We ran PET-OMAD-S (machine-learned potential) on TaNbAsBi (space group Pmm2) and found that its compression modulus is 141 GPa.